With DFT-PBEsol, we obtain for the (001) facet of Ag6Al (I4/mmm) (13.5 Å film) a work function of 4.3 eV.
Calculations on a cadmium atom occupying a zinc lattice site in Mg6IrZn (I4/mmm) (1 in 9) with optB88-vdW yield an electronic DOS in a window of about ±0.4 eV centered on the Fermi energy of 0.298 states/eV per atom.
Calculations on TiNi2Si2 (I4/mmm) with DFT-PBEsol yield a C33 of 310.9 GPa, a C44 of 76.85 GPa and an isotropic Poisson ratio (VRH) of 0.333.
With r²SCAN+D3(BJ), we obtain for a free-standing 2D crystal of PtPdTe3Se (P3m1) (1 layer) (remark: doubtful) an electronic DOS in a window of about ±0.2 eV centered on the Fermi energy of 0.599 states/eV per atom.
With TM, we obtain for the (001) facet of Pt5P2 (C2/c) (11.0 Å film) a work function of 4.8 eV.
With DFT-PBEsol, we obtain for Mn2CuAs2O8 (P-1) an E_f of -1.2 eV/atom.
Calculations on a neutral vacant lithium site in LiCuIn2S4 (I-4) (40-atom cell, from the pure elements) with DFT-PBEsol yield a formation enthalpy of 2.9 eV.
With DFT-HSE06, we obtain for the (110) facet of zinc blende BePo (12.3 Å film) an average distance from each atom to its closest neighbor of 2.494 Å, an extent of the slab's atomic coordinates along the surface normal of 10.68 Å and a shortest interatomic contact of 2.458 Å.
Calculations on a nitrogen atom occupying a sulfur lattice site (site 2 of 3) in Ta2PdS6 (C2/m) (1 in 18) with DFT-r2SCAN (remark: doubtful: it includes the strain energy of another functional's geometry) yield a substitution energy E_sub of 2.1 eV.
Calculations on a neutral palladium antisite on the gold site (next to 5 Au and 5 Zr) in Zr2PdAu3 (P4mm) (24-atom cell) with WC yield an electronic DOS in a window of about ±0.4 eV centered on the Fermi energy of 0.441 states/eV per atom.
With DFT-PBEsol, we obtain for the (110) facet of YScAuAg (F-43m) (7.4 Å film) a work function of 3.4 eV.
Calculations on the (10-10) facet of AgSnCl3 (R-3) (4.1 Å film) with r²SCAN+rVV10 yield an ionization potential of 6.5 eV.
With GW (G₀W₀@r²SCAN), we obtain for a neutral boron antisite on the nitrogen site (next to 1 B) in GaAl6BN8 (F-43m) (32-atom cell) a theoretical largest Eg near the Fermi energy of 1.425 eV and a theoretical energy gap between occupied and unoccupied states of 1.425 eV.
With DFT (LDA), we obtain for Pd (Fm-3m) an electronic DOS in a window of about ±0.4 eV centered on the Fermi energy of 1.800 states/eV per atom.
With DFT (LDA), we obtain for a neutral Ti-on-In antisite in Ti3In (Pm-3m) (32-atom cell, In-rich) (remark: doubtful: it includes the strain energy of another functional's geometry) a formation enthalpy of 1.3 eV.
Calculations on In substituting for Pd in CaPdRuGe2 (I-4m2) (1 in 5) with BLYP (remark: doubtful: it includes the strain energy of another functional's geometry) yield a substitution energy E_sub of 2.5 eV.